{"formula": "bixbyite indium sesquioxide", "sg": "Ia-3", "case": "zinc-zinc pair (Zn_In–Zn_In), most stable geometry for each charge state", "xc": "DD-r2SCAN", "remark": "not checked against measurements", "relaxation volume ΔV_rel of the 0 charge state [Å^3]": -6.4, "lowest (most negative or least positive) strain derivative of the formation energy among defect orientations, (001) biaxial tension, q = 0 [meV/%]": 26, "maximum dE_f/dε over defect orientations for biaxial tensile strain in the (001) plane, charge state 0 [meV/%]": 169, "strain derivative of the defect formation energy for uniaxial stress along [110] (tensile strain positive), charge state 0, minimum over defect orientations [meV/%]": -9, "strain derivative of the defect formation energy for uniaxial stress along [110] (tensile strain positive), charge state 0, maximum over defect orientations [meV/%]": 96}
{"formula": "β2(2×4) reconstruction of otherwise bare GaAs(001)", "case": "reaction PH2* + H* → PH* + H2(g) (elimination from an adsorbed fragment; the group's H leaves with the other site's H) at a threefold atom at the trench's edge and the dimer atom that it bears (Ga-PH2 and As-H), A = 2.55 nm² per surface cell", "xc": "r2SCAN+rVV10", "remark": "not checked against measurements; the path's product lies well above the lowest", "Ea,rev (from adsorbed products) [eV]": 0.68}
{"formula": "H_i in a-In-Al-Zn-O (In:Al:Zn = 3:1:2)", "case": "S5 (154-atom structural model)", "xc": "DD-PBE0", "remark": "a learned potential made the glass; the activation energy is too high, to judge by measurements on In-Ga-Zn oxides", "percolation barrier for migration, referenced to the deepest site, charge +1 [eV]": 1.29}
{"formula": "hydroxylated α-cristobalite SiO2(101) (single silanols, 4.9 OH/nm²)", "case": "Sb atom (in C6H18SbSi2Zn; bonded to Zn and 2 Si) of the adsorbed product of the step O-ZnCl* + Sb(SiMe3)3 → O-Zn(Sb(SiMe3)2)* + SiMe3Cl (earlier: ZnCl2 binds at O-H and loses Cl as HCl), areal coverage of 0.61 per square nanometer", "xc": "r2SCAN+rVV10", "remark": "the product may have lower forms", "r(Sb-Zn) [angstrom]": 2.50, "r(Sb-Si) [angstrom]": 2.59, "height z (z = 0 at the top heavy atom of the adsorbate-free surface) [angstrom]": 2.6}
{"formula": "zinc blende gallium(III) phosphide", "sg": "F-43m", "case": "vacancy-silicon pair (Va_Ga–Si_Ga), charge 0, Cs symmetry, local vibrational mode: the 2nd highest of 4", "xc": "HSE06 at r2SCAN's lattice", "remark": "the ground state's spin is unsure", "harmonic frequency calculated in the 64-atom host supercell with one k-point [cm^-1]": 451}
{"formula": "interstitial In near the interface of amorphous HfO2 on amorphous In3GaZn2O8", "case": "0.7 Å into the amorphous In3GaZn2O8 from interface 1, bonded to 5 O at charge +3, bonded to 1 Hf + 3 O + 1 Zn at charge +1", "xc": "HSE06", "remark": "one site in one model", "net spin moment of the cell at charge +3 [μB]": 0.00, "nearest-neighbour distance of the In atom (In–O), q = +3 [angstrom]": 2.058, "q_IAO(In), charge state +3 [e]": 1.10}
{"formula": "initially bare Si(100), with buckled dimers (p(2×2)), after adsorbing 3.4 S per nm²", "case": "1.18 nm² cell", "xc": "r2SCAN+rVV10", "remark": "a rebuilt layer, which a real surface needn't reach", "average Bader charge on added S atoms coordinated to 2 Si [e]": -1.22, "mean length of the S-Si bonds formed by added S with Si coordination number 2 [angstrom]": 2.275}
{"formula": "a single Zn adatom on TiN(111), with a full layer of F in the places of the next N", "xc": "RPBE", "remark": "the same calculation in r2SCAN+rVV10 missed its lab check on metal adatoms; an idealized termination", "adsorption energy relative to the free atom (negative = bound) [eV]": -0.023}